[r2SCAN meta-GGA] Lu4B3C4 in C2/m: net magnetic moment μ = 0.00 μB per atom
[r2SCAN meta-GGA] CaHgZn2S4 in I-42m: ε_elec from r2SCAN = 5.51
[full matrix elements in PBEsol, on HSE06's bands] CdI2-type GeI2 in P-3m1, carriers: electrons: mobility of electrons from a full-matrix-element calculation = 74 cm² V⁻¹ s⁻¹
[r2SCAN meta-GGA] LiMgIrSn in F-43m: mean atomic volume = 16.2 Å^3/atom
[G0W0 from PBEsol] MoIn4 in Im-3m, start: PBEsol: PBEsol+G0W0 quasiparticle lifetime of electrons 2 eV above the Fermi level = 14.4 fs, PBEsol+G₀W₀ inelastic mean free path (IMFP) of 2 eV electrons = 6.4 nm, inelastic lifetime τ of 2 eV holes from PBEsol-based G0W0 = 4.4 fs, PBEsol+G₀W₀ inelastic mean free path (IMFP) of 2 eV holes = 3.0 nm, PBEsol+G₀W₀ inelastic mean free path (IMFP) of 5 eV electrons = 2.0 nm
[r2SCAN meta-GGA] Sc5Ge2 in C2/c: mean atomic volume = 21.8 Å^3/atom
[r2SCAN meta-GGA] NaTlO2 in R-3m: calculated Eg = 1.05 eV
[Boltzmann equation in r2SCAN+U, with Ni's mass set to 300] Ni2Mn3O8 in C2/m, temperature: 300, mass of: Ni, mass: 300.0 (remark: without scattering by spins): lattice thermal conductivity along the b axis at 300 K (BTE, r2SCAN+U) with the atomic mass of one element modified = 19.28 W/(m K), phonon thermal conductivity in the c direction at 300 K from the BTE with r2SCAN+U force constants and an artificial mass for one element = 22.17 W/(m K)